Calculated properties

When the Hf(Al)-Hf(Al) complex in alpha-Al₂O₃ (charge +1, spin 1/2, about D3 symmetry, nucleus: Al with 6 O at 1.83 to 2.00 Å, 3.51 Å from the atom with the most spin, mean of 6 alike) is calculated with PBEsol on HSE06 geometries (remark: the isotropic part lacks core polarization), the a_iso(²⁷Al) is 2.35 MHz and the b(²⁷Al) = (A∥ − A_iso)/2 is 0.39 MHz.
When the band of the antisymmetric Si-O stretch of O bonded to two Si (one mode per cell) at the reacting site after the step O-H* + SiMe3(NMe2) → O-SiMe3* + HNMe2 on OH/NH-terminated β-Si₃N₄(0001) (6.0 OH nm⁻², 6.0 NH nm⁻²) (cell area 1.5 nm²) is calculated with PBEsol (remark: not checked against measurements; the product may have lower forms; rough, from few k-points), the infrared band strength per cell, summed over the two in-plane axes is 160 km/mol.
When one P atom captured by the N monovacancy in TiAlN₂ [No. 141] (V_N-trapped P, 3 Al/3 Ti coordination, V_N formation counted, P delivered by PH₃ with H₂ evolved, pure N reference) is calculated with RPBE on rescaled r2SCAN geometries (remark: not checked against measurements), the heat of solution without zero-point correction is 4.57 eV and the solution energy E_sol with r²SCAN ZPE is 4.44 eV.
When the reaction SnH4(g) → SnH3* + H* (dissociative adsorption) at the two atoms of the upper terrace's last dimer (bare Si and bare Si) on 2×1-reconstructed Si(001) with rebonded SB steps, otherwise H-terminated (4.73 nm² surface cell) is calculated with r2SCAN+rVV10 (remark: this method missed its lab check on barriers; no saddle was found), the activation energy from the start of the reaction path is 0.00 eV.